DFT results

formula & space group & system & lab value & functional & remark & result \\
\hline
AlB$_3$As$_4$ & Imm2 & - & - & vdW-DF & - & D(E) averaged from about 0.4 eV below to about 0.4 eV above E$_F$ 0.140 states/eV per atom \\
ZrGeSi$_2$O$_8$ & P3m1 & - & - & revTPSS & - & hole conductivity effective mass (directional harmonic mean) 1.800 mₑ \\
Ag$_2$PdSn & Pm & biaxial ε$_∥$ = -0.5%, (100) plane & - & CHGNet 0.3.0 (machine-learned potential) & doubtful: it relaxed to a cell whose proportions differ from the given one's by over 8% & atomic volume 18.7 A^3/atom \\
C7Si & P3m1 & - & - & PW91 & doubtful: it includes the strain energy of another functional's geometry & formation energy 0.36 eV/atom \\
wurtzite chromium monoselenide & - & - & - & PBE & - & computed energy gap 0.00 eV \\
PtGe$_3$Se$_3$Te & P4/mmm & - & - & MACE-MPA-0 (machine-learned potential) & - & stiffness matrix element C44 18.60 GPa; VRH Poisson's ratio 0.294; isotropic aggregate V$_P$ 4.022 km/s; polycrystalline shear wave velocity 2.173 km/s; Debye temperature from elastic constants 256.6 K \\
T′-lanthanum copper oxide & - & +1.2% axial strain in the [110] direction & - & PBEsol & - & energy relative to the unstrained structure 1.454 meV per atom \\
ordered NiIn$_{0.5}$Al$_{0.5}$ & P4/mmm & - & - & LDA & - & minimum optical phonon frequency ω$_{min}$ at the Γ point (imaginary modes negative) 55.93 cm-1 \\
Hf$_2$TiTaSi$_4$ & Pmmm & at p = 12 GPa & - & PBE & - & atomic volume 15.2 A^3/atom \\
VTaO4 & I-4m2 & spins alternating (101) planes & - & r²SCAN & - & net magnetic moment μ 0.00 μB per atom \\
Ti$_3$VO$_8$ & Cmmm & +2.4% equibiaxial strain in (100), other strain components zero & - & PBEsol & doubtful: the average over energy may be far from the value at the Fermi level itself, and can even change the other way & D(E) averaged from about 0.4 eV below to about 0.4 eV above E$_F$ 0.292 states/eV per atom; near-E$_F$ spin polarization 86.33 % \\
LaYAl$_2$O$_6$ & R32 & biaxial ε$_∥$ = +2.4%, (0001) plane & - & PBEsol & - & lattice strain perpendicular to the (0001) planes -1.141 % \\
ZrPtS$_4$ & P2/c & at p = 4 GPa & - & HSE06@PBE & - & computed energy gap 1.03 eV \\
HfTiCN & P3m1 & - & - & PET-OMAD-S (machine-learned potential) & - & K$_0$ 235 GPa \\
HgLi$_5$ & P$\bar{6}$m2 & - & - & r²SCAN & - & computed energy gap 0.00 eV \\
AgCuCl2 & P-4m2 & - & - & PBE+D3 & doubtful: it relaxed to a cell whose proportions differ from the given one's by over 8% & hole conductivity effective mass (directional harmonic mean) 2.253 mₑ \\
ordered SnSe$_{1.25}$S$_{0.75}$ & Cm & +4.5% axial strain in the [001] direction & - & PBE+D3(BJ) & - & computed minimum direct band gap 0.829 eV \\
LiMg2Pt & Fm-3m & +2% biaxial strain in the (111) plane & - & TPSS & - & D(E) averaged from about 0.2 eV below to about 0.2 eV above E$_F$ 0.371 states/eV per atom; mean magnitude of the group velocity on the Fermi surface 8.162 10⁵ m/s \\
TaRhCo$_2$ & P4/mmm & +1.5% equibiaxial strain in (100), other strain components zero & - & PET-OMat-S (machine-learned potential) & - & minimum optical phonon frequency ω$_{min}$ at the Γ point (imaginary modes negative) 119.5 cm-1 \\
zinc blende indium monoarsenide & F$\bar{4}$3m & +1.5% axial strain in the [111] direction & unstrained InAs (cubic, F-43m): density 5.67 g/cm³ (298 K); unstrained InAs (zinc blende, F-43m): a = 6.05 Å & PBE & - & cell parameter a 6.206 angstrom; mass density 5.274 g cm⁻³; mean NN distance 2.683 angstrom; distance from arsenic to the closest atom in its first coordination shell 2.683 angstrom; maximum first-shell bond length around arsenic 2.700 angstrom; mean strain normal to the load axis -0.338 % \\
MgAgP & Pnma & biaxial ε$_∥$ = +3%, (001) plane & - & revPBE+D3 & - & atomic volume 18.2 A^3/atom \\
BiSb3Se2Te4 & R3m & - & - & r2SCAN+rVV10 & - & computed energy gap 0.23 eV \\
zinc-blende SiGe & F-43m & at 2 GPa & - & PET-OMat-S (machine-learned potential) & - & enthalpy relative to the wurtzite phase -6.56 meV per atom \\
ordered In$_{1.5}$Al$_{0.5}$O$_3$ & R3 & - & - & PBE & doubtful & hole conductivity effective mass (directional harmonic mean) 2.834 mₑ \\